Compound  Space group  Theory  Remark  Energy of mixing from MgZnO2 and CdZnO2 in the Cmmm structure [meV/atom]
MgCdZn2O4  Amm2  LDA  doubtful: it includes the strain energy of another functional's geometry  14.78